Relaxed structures from a DFT study of an O vacancy near the interface of SiO2 on 4H-SiC(1-100)

They can include metastable forms and reference structures, such as a clean host or a free molecule. Learned potentials proposed many of the starting structures, and made any amorphous part.

A periodic cell (C160H8O137Si224, charge +1, net moment 1 μB), relaxed in HSE06:
529
Lattice="12.3112 10.0772 0 -12.3112 10.0772 0 -0.1149 0.7693 25.09" pbc="T T T"
Si -4.682 5.163 0.2
Si 4.531 5.279 0.183
C -4.541 7.069 0.207
C 7.77 7.066 0.203
C -7.7 7.19 0.167
C 1.495 7.183 0.243
C 4.613 7.194 0.164
H -9.268 10.028 0.189
H 3.041 10.031 0.187
Si -4.679 15.237 0.191
Si 4.53 15.353 0.186
Si 1.483 5.293 0.328
Si 1.483 15.37 0.332
C 1.496 17.26 0.254
Si -1.559 5.143 0.37
C -1.563 7.035 0.373
Si -1.558 15.221 0.37
C -1.564 17.113 0.378
Si 3.032 2.786 1.134
C -3.155 4.541 1.146
Si -9.248 7.761 1.143
Si -6.14 7.768 1.064
Si 3.062 7.763 1.137
Si 6.173 7.77 1.062
Si 3.03 12.862 1.137
C -3.155 14.617 1.144
C -6.231 14.653 1.058
C 6.079 14.654 1.064
Si -0.01 2.648 1.174
Si -3.12 2.696 1.243
C -0.005 4.535 1.189
C 3.04 4.679 1.195
Si -3.091 7.755 1.208
Si -0.026 7.759 1.19
Si 9.219 7.755 1.208
C -9.261 9.629 1.212
C -0.071 9.637 1.208
C 3.049 9.631 1.21
C -6.138 9.653 1.177
C -3.114 9.651 1.199
C 6.175 9.654 1.175
C 9.199 9.652 1.197
Si -0.012 12.725 1.174
Si -6.21 12.767 1.151
Si -3.121 12.772 1.244
Si 6.102 12.769 1.153
C -0.007 14.612 1.191
C 3.038 14.754 1.199
Si -0.025 17.837 1.195
C -0.07 19.715 1.211
C 1.536 2.087 2.043
Si -7.712 10.28 2.035
Si 4.599 10.28 2.032
C -7.756 12.179 2.015
C 1.533 12.164 2.044
C 4.555 12.179 2.015
C -1.562 2.08 2.086
Si -10.805 10.271 2.054
Si -4.642 10.266 2.104
Si -1.583 10.263 2.109
Si 1.504 10.272 2.053
Si 7.671 10.267 2.102
Si 10.729 10.263 2.109
C -4.674 12.163 2.081
C -1.564 12.157 2.087
C 7.638 12.163 2.081
Si -6.197 5.218 2.883
Si -3.127 5.213 2.926
Si 6.116 5.218 2.88
C -6.157 7.117 2.863
C 3.058 7.14 2.925
C 6.154 7.117 2.86
Si -3.127 15.29 2.925
C 3.059 17.216 2.93
Si -0.024 5.202 2.958
Si 3.05 5.253 2.956
C -3.098 7.108 2.958
C -0.021 7.102 2.95
Si -0.025 15.279 2.96
Si 3.049 15.329 2.96
C -3.099 17.185 2.958
C -0.021 17.179 2.954
Si -1.565 2.705 3.843
Si 1.518 2.708 3.823
C -4.663 4.596 3.81
C -1.579 4.593 3.825
C 1.517 4.598 3.85
C 4.591 4.602 3.812
Si -4.642 7.737 3.818
Si -1.559 7.733 3.843
Si 1.517 7.749 3.829
Si 7.668 7.737 3.816
Si -7.702 7.754 3.79
Si 4.608 7.754 3.786
C -10.806 9.636 3.832
C -7.711 9.642 3.815
C 1.503 9.637 3.831
C 4.599 9.642 3.812
Si -7.736 12.788 3.805
Si -4.656 12.785 3.838
Si -1.567 12.782 3.845
Si 1.515 12.785 3.825
Si 4.574 12.789 3.804
Si 7.656 12.785 3.837
C -4.664 14.673 3.81
C -1.581 14.669 3.827
C 4.589 14.679 3.814
Si -1.559 17.81 3.843
Si 1.518 17.825 3.832
C -4.639 9.625 3.859
C -1.572 9.622 3.865
C 7.673 9.625 3.856
C 10.741 9.622 3.864
C 1.514 14.675 3.853
Si -0.026 0.187 4.728
C -0.025 2.084 4.716
Si -9.259 10.263 4.705
Si -6.183 10.266 4.715
Si -3.104 10.261 4.741
Si -0.028 10.264 4.728
Si 3.051 10.264 4.701
Si 6.128 10.267 4.711
Si 9.208 10.262 4.739
C -9.262 12.159 4.707
C -6.195 12.16 4.7
C -3.109 12.159 4.727
C -0.028 12.161 4.72
C 3.047 12.16 4.705
C 6.115 12.16 4.695
C 9.204 12.159 4.723
Si -4.65 5.229 5.59
Si -1.572 5.228 5.601
Si 1.507 5.23 5.619
Si 4.591 5.231 5.585
C -7.71 7.127 5.579
C -4.641 7.121 5.596
C -1.563 7.118 5.616
C 1.512 7.124 5.612
C 4.6 7.127 5.575
C 7.67 7.121 5.594
Si -4.65 15.307 5.589
Si -1.573 15.305 5.603
Si 1.507 15.306 5.623
Si 4.591 15.308 5.587
C -1.563 17.195 5.616
C 1.514 17.2 5.615
Si -0.033 2.711 6.485
C -3.104 4.599 6.486
C -0.04 4.6 6.502
C 3.055 4.599 6.497
Si -9.25 7.745 6.485
Si -6.175 7.748 6.476
Si -3.102 7.747 6.493
Si -0.03 7.746 6.505
Si 3.059 7.746 6.48
Si 6.135 7.75 6.47
C -9.262 9.634 6.486
C -6.178 9.636 6.488
C -3.097 9.636 6.511
C -0.031 9.634 6.503
C 3.047 9.634 6.481
C 6.133 9.636 6.482
C 9.216 9.635 6.508
Si -9.267 12.785 6.474
Si -6.185 12.785 6.464
Si -3.102 12.786 6.498
Si -0.037 12.788 6.49
Si 3.043 12.786 6.472
Si 6.125 12.786 6.459
Si 9.211 12.787 6.493
C -6.188 14.672 6.47
C -3.108 14.676 6.49
C -0.044 14.677 6.506
C 3.054 14.677 6.499
C 6.122 14.673 6.468
Si -3.101 17.825 6.49
Si -0.028 17.823 6.505
C -0.028 19.711 6.503
Si 4.59 10.265 7.349
C -7.72 12.158 7.332
C 4.589 12.159 7.326
C -1.559 2.093 7.398
C 1.498 2.083 7.36
Si -10.803 10.266 7.377
Si -7.72 10.263 7.357
Si -4.639 10.268 7.375
Si -1.561 10.271 7.4
Si 1.507 10.267 7.374
Si 7.673 10.27 7.368
Si 10.754 10.271 7.395
C -4.647 12.163 7.363
C -1.564 12.171 7.408
C 1.496 12.161 7.359
C 7.665 12.162 7.352
C -6.165 7.122 8.246
C 6.145 7.122 8.241
Si -6.188 15.309 8.232
Si 6.124 15.307 8.233
Si -3.101 5.234 8.263
Si -0.051 5.231 8.282
Si 3.05 5.228 8.276
C -3.1 7.127 8.271
C -0.038 7.124 8.291
C 3.061 7.121 8.268
Si -3.101 15.313 8.265
Si -0.051 15.308 8.286
Si 3.055 15.305 8.282
C -3.099 17.204 8.269
C -0.036 17.2 8.291
C 3.064 17.2 8.273
Si 1.485 2.701 9.124
C -4.654 4.6 9.095
C 1.49 4.592 9.15
Si -7.687 7.737 9.142
Si 1.513 7.748 9.15
Si 4.621 7.739 9.13
Si 7.676 7.758 9.139
C -7.713 9.623 9.126
C -4.629 9.643 9.15
C 4.596 9.62 9.115
C 7.683 9.64 9.141
Si -7.72 12.785 9.079
Si -4.645 12.791 9.127
Si 1.486 12.78 9.124
Si 4.593 12.787 9.074
Si 7.664 12.79 9.116
C -4.657 14.679 9.107
Si -1.558 2.72 9.183
C -1.582 4.611 9.213
C 4.608 4.597 9.162
Si -4.635 7.754 9.151
Si -1.581 7.755 9.185
C -10.81 9.634 9.159
C -1.557 9.646 9.181
C 1.5 9.634 9.154
C 10.76 9.644 9.176
Si -1.561 12.797 9.195
C -1.589 14.689 9.223
C 1.489 14.67 9.15
C 4.61 14.676 9.166
Si -1.577 17.833 9.179
Si 1.515 17.824 9.153
C -9.259 12.127 9.91
C 3.052 12.128 9.905
Si -9.251 10.229 10.008
Si 3.06 10.233 9.998
Si -6.181 10.269 9.995
Si 6.128 10.267 9.982
Si 9.22 10.284 10.036
C 6.11 12.149 9.951
C -6.199 12.158 9.966
C -3.121 12.171 10.044
C 9.197 12.164 10.014
C -0.013 2.103 10.11
Si -3.096 10.284 10.052
Si -0.023 10.275 10.082
C -0.015 12.18 10.11
Si -0.022 20.354 10.086
Si -4.661 5.24 10.838
Si -4.655 15.334 10.84
Si 1.478 5.239 10.913
C -7.643 7.122 10.928
C -4.629 7.142 10.935
C 1.519 7.129 10.93
C 4.664 7.117 10.917
C 7.683 7.144 10.927
Si 1.484 15.317 10.914
C 1.519 17.208 10.931
Si 4.626 5.232 10.955
Si -1.595 5.263 11.018
C -1.601 7.159 10.995
Si -1.591 15.348 11.027
Si 4.651 15.303 10.974
C -1.598 17.238 10.989
Si -9.281 12.777 11.602
Si 3.035 12.78 11.599
C 3.035 4.588 11.739
Si -6.255 12.747 11.714
Si 6.067 12.762 11.697
C 3.035 14.668 11.735
C -3.19 4.57 11.778
Si 3.11 7.705 11.76
Si -6.133 7.811 11.829
Si -0.03 7.765 11.807
Si 6.173 7.803 11.813
C -9.238 9.574 11.794
C 3.077 9.573 11.78
C -6.17 9.692 11.765
C -3.094 9.712 11.844
C 6.136 9.674 11.751
C 9.223 9.708 11.827
Si -3.104 12.776 11.819
Si 9.211 12.77 11.783
C -6.123 14.639 11.842
C 6.209 14.632 11.846
C -3.2 14.661 11.805
Si -0.026 17.848 11.806
Si 3.112 17.776 11.771
Si -0.015 2.756 11.923
C -0.043 4.652 11.927
Si -3.139 7.828 11.871
C -0.018 9.63 11.879
Si -0.011 12.833 11.922
C -0.046 14.731 11.927
Si -3.131 17.914 11.853
C -0.019 19.712 11.889
Si -7.723 10.279 12.648
Si 4.591 10.285 12.635
Si 7.646 10.346 12.64
C 1.616 12.131 12.648
C -7.8 12.173 12.583
C 4.516 12.172 12.575
C 7.603 12.208 12.619
C -1.577 2.093 12.714
C 1.617 2.06 12.656
Si -10.741 10.227 12.694
Si 1.572 10.224 12.675
Si -4.665 10.341 12.685
C -4.724 12.226 12.675
C -1.574 12.172 12.722
Si -1.545 10.295 12.789
Si 10.759 10.298 12.797
O -3.613 4.944 13.131
O 3.302 6.929 13.213
O -3.637 15.017 13.186
O 3.286 17.003 13.222
O -0.062 7.1 13.307
O -0.073 17.186 13.305
Si 3.001 5.345 13.433
O 6.394 7.449 13.448
Si 2.994 15.413 13.438
O -5.925 7.513 13.457
O -3.34 7.573 13.5
Si -5.187 14.529 13.476
Si 7.157 14.525 13.505
O -3.339 17.653 13.483
Si 0.095 5.507 13.613
Si 0.09 15.593 13.608
H -1.649 2.489 13.735
H -1.621 12.553 13.751
O 2.132 2.552 13.932
O 2.124 12.602 13.927
O -5.048 12.946 13.939
O 7.314 12.913 13.86
H 4.631 9.828 14.039
H -7.682 9.841 14.057
Si -8.541 12.866 14.106
Si 3.764 12.857 14.108
O 1.584 5.252 14.184
O -10.582 9.72 14.226
O -4.702 9.729 14.194
O 1.738 9.696 14.198
O 7.59 9.737 14.153
O 1.569 15.328 14.181
O 4.051 4.424 14.311
Si -4.652 8.099 14.331
Si 7.656 8.12 14.289
O 4.001 14.479 14.313
O -1.48 9.82 14.357
O 10.8 9.828 14.374
O -5.668 5.125 14.841
O -0.9 5.084 14.809
O -0.909 15.186 14.809
O -8.1 12.18 15.475
O 4.199 12.152 15.467
Si 1.773 8.974 15.636
O 2.799 7.702 15.716
O 2.781 17.807 15.746
Si 1.758 19.07 15.666
O -4.641 7.815 15.92
O 7.612 7.841 15.872
O 0.252 8.496 15.939
Si -1.105 9.395 15.878
Si -1.148 19.473 15.9
O 0.228 18.608 15.96
O 5.135 6.382 16.286
Si -6.238 15.171 16.285
O -1.269 3.075 16.437
Si -0.959 4.662 16.368
O -1.21 13.151 16.404
Si -0.901 14.737 16.36
Si 6.12 15.228 16.365
O -7.246 6.381 16.454
O -2.341 8.686 16.605
O -2.373 18.697 16.603
O 2.33 10.06 16.711
O -4.703 15.232 16.66
Si -8.33 7.501 16.827
Si 4.025 7.505 16.757
O -10.016 10.086 16.75
O -0.732 10.675 16.767
O 11.465 10.668 16.83
Si -8.122 12.881 16.923
Si 4.245 12.888 16.906
O 5.535 13.83 16.928
O 4.677 8.987 17.001
O -6.802 13.843 16.953
O 2.98 3.842 17.131
O 0.468 4.903 17.138
O -2.169 5.418 17.099
O -7.681 8.997 17.079
O 3.018 13.909 17.139
O 0.52 14.982 17.121
O -2.102 15.473 17.144
O -4.876 5.278 17.241
Si -3.791 8.34 17.234
Si 8.463 8.322 17.196
Si -0.552 12.091 17.436
Si -0.612 2.017 17.469
O 0.948 2.394 17.686
Si -8.707 10.114 17.715
Si 3.649 10.109 17.66
O 0.99 12.48 17.708
Si 1.533 3.896 17.849
Si -3.557 15.514 17.815
O -8.102 11.614 17.917
O 4.249 11.595 17.889
Si 1.584 13.981 17.853
Si -3.506 5.518 18.006
O -4.542 9.612 17.957
O 7.771 9.593 17.964
O 3.393 7.029 18.167
O -3.818 17.083 18.192
O 3.252 17.17 18.217
O -3.611 7.128 18.328
O -1.254 2.163 18.933
O -1.249 12.206 18.875
O -3.723 14.362 18.947
O -3.447 4.35 19.145
O 3.257 9.532 19.117
O -9.099 9.579 19.189
O 1.8 4.295 19.385
O 1.821 14.398 19.389
Si 3.377 7.962 19.509
Si -4.324 10.173 19.497
Si 8.011 10.186 19.498
Si -8.977 7.998 19.56
O -2.75 9.784 19.633
O 9.577 9.759 19.625
O -4.487 11.832 19.77
O 7.885 11.846 19.771
O -7.507 7.738 20.16
O 4.826 7.726 20.16
Si -3.845 13.321 20.232
O -0.604 8.2 20.349
Si 8.542 13.316 20.314
O 2.078 7.586 20.361
O -0.62 18.24 20.362
Si -1.037 2.169 20.538
O -5.324 9.287 20.463
O 6.995 9.309 20.462
Si -1.057 12.269 20.48
O 2.074 17.697 20.463
Si -1.655 9.39 20.751
Si -1.646 19.451 20.755
Si 1.196 4.342 20.886
O -2.441 12.958 20.946
Si 1.199 14.417 20.881
O 0.18 3.096 21.041
O 0.396 5.752 21.038
Si 0.626 7.359 21.038
O 11.52 10.725 21.039
O -0.839 10.765 21.044
O 0.167 13.179 20.994
O -2.422 2.785 21.089
Si -6.218 8.044 21.079
Si 6.107 8.065 21.081
O 0.397 15.822 21.059
Si 0.612 17.428 21.08
O -5.39 6.66 21.259
O 6.941 6.688 21.26
O 7.775 14.249 21.436
O -4.543 14.283 21.375
O 2.426 4.155 21.955
O -2.629 8.962 21.955
O 9.677 8.972 21.959
O 2.415 14.212 21.964
Si -4.516 5.634 22.175
Si -4.506 15.722 22.162
O -3.08 6.418 22.358
O -3.067 16.499 22.353
O 0.678 7.903 22.543
O -6.833 8.341 22.535
O 5.48 8.358 22.53
O 0.631 17.979 22.584
Si -2.933 7.879 23.079
O -9.375 8.976 23.139
O 2.943 8.993 23.137
Si -2.934 17.961 23.08
Si 2.739 4.512 23.505
Si 2.735 14.584 23.509
Si 1.413 8.796 23.65
Si -7.837 8.93 23.63
Si 4.478 8.941 23.63
O -4.993 5.458 23.727
O -11.547 10.302 23.704
O 0.753 10.297 23.694
O -4.98 15.528 23.714
Si 1.408 18.871 23.662
O 4.088 5.423 23.765
O -7.336 10.49 23.756
O 4.979 10.5 23.756
O 4.085 15.493 23.769
O 1.454 5.421 23.921
O -4.301 8.232 23.925
O 8.003 8.229 23.919
O -1.821 10.945 23.914
O 10.497 10.947 23.915
O -4.661 10.976 23.883
O 7.654 10.977 23.883
O 1.455 15.499 23.925
H -1.622 15.574 24.05
H -1.624 5.492 24.05
O -1.654 8.101 24.056
O -1.664 18.187 24.063
Si -0.326 1.037 24.586
O 2.86 3.267 24.578
Si -0.331 11.113 24.582
Si -6.136 11.192 24.575
Si 6.181 11.198 24.575
Si -3.241 11.283 24.626
Si 9.076 11.285 24.624
O 2.854 13.34 24.583
O -0.089 2.653 24.787
O -0.094 12.729 24.786
O -6.349 12.799 24.765
O 5.966 12.804 24.766
O -3.229 12.903 24.834
O 9.086 12.904 24.834
